According to HSE, the (11-20) surface of ScInS2 in P63/mmc (9.2 Å film) has an average nearest-neighbor distance ⟨dNN⟩ of 2.609 Å, an extent of the slab's atomic coordinates along the surface normal of 8.863 Å and a minimum distance between any two atoms of 2.426 Å.
According to WC, UNCl (uranium nitride chloride) in P4/nmm, tetragonal has a largest on-site spin moment of 1.758 μ_B.
At the HSEsol+SOC level, a slab cut parallel to the (100) plane of MoWTa (ca. 13 Å thick, outermost molybdenum exchanged for titanium) shows a calculated bandgap energy of 0.00 eV.
At the HSE level, Cd_Ga (site 2 of 2) in monoclinic gallium(III) sulfide in Cc, monoclinic (1 of 12 replaced) shows a calculated ε(lowest unoccupied) − ε(highest occupied) of 0.000 eV.
At the r²SCAN level, NiCuSrP2(1 0 0) in I-4m2, tetragonal (8.0 Å thick layer) shows a density of electronic states g(E) within roughly 0.2 eV on either side of the Fermi level of 0.501 states/eV per atom.
According to MS2, Rh2Mg2Si in P4/mbm, tetragonal has a density of electronic states g(E) within roughly 0.4 eV on either side of the Fermi level of 0.386 states/eV per atom.
According to r²SCAN, diamond cubic silicon(3 1 1) in Fd-3m, cubic (film thickness: 6.6 Å, termination: H) has a surface formation energy with respect to the bulk and H2 molecules of 0.379 J m-2.
At the PET-MAD-S 1.6 (machine-learned potential) level, LaPo in Fm-3m shows an atomic volume of 35.8 Å^3/atom.
According to PBEsol+U, a neutral Cs vacancy in Cs2FeNiC6N6 in Fm-3m (32-atom cell) has a net spin magnetic moment per cell of 5.001 μ_B and a largest on-site spin moment of 1.815 μ_B.
According to HSE, a slab cut parallel to the (100) plane of Ir8Mo (parent-cubic {110} orientation, thickness of about 8 Å, with replacement of the outermost iridium by platinum) has a work function φ of 5.12 eV.
At the PBEsol+D3(BJ) level, In2SrI4(1 0 0) in C2/m, monoclinic (12.2 Å thick layer) shows an EA of 3.26 eV.
At the GGA-PBEsol level, P_Ge (site 6 of 6) in SnSi6CGe6 in Cm, monoclinic (1 of 18 replaced) shows an energy of substitution of -0.41 eV.
At the r²SCAN level, In4GaP2As3 in C2 shows a unit-cell parameter a of 13.23 Å, a lattice parameter b of 5.938 Å, a c of 9.371 Å, a density of 5.190 g cm⁻³, an average nearest-neighbor distance ⟨dNN⟩ of 2.497 Å and a lattice angle β of the conventional cell of 134.8 deg.
At the SCAN+rVV10 level, Cs_i× in Pb2SrCs2Se4 in C2/m, monoclinic (27-atom host supercell, chemical potentials taken from the elemental phases) (remark: doubtful: it includes the strain energy of another functional's geometry) shows an E_f of 0.24 eV.
According to PET-OMAD-S (machine-learned potential), Au2ZrMg3 in Pmc21, orthorhombic (remark: doubtful: it relaxed to a cell whose proportions differ from the given one's by over 8%) has a lowest optical phonon frequency at Γ (imaginary shown as negative) of 40.59 cm⁻¹.
According to HSE, Cu2AgLiBa2As4 in P-4m2, tetragonal has a density of electronic states g(E) within roughly 0.4 eV on either side of the Fermi level of 0.286 states/eV per atom and a ΔE_mix vs. P4/nmm BaAgCuAs2 and P4/nmm BaLiCuAs2 of -12.84 meV atom⁻¹.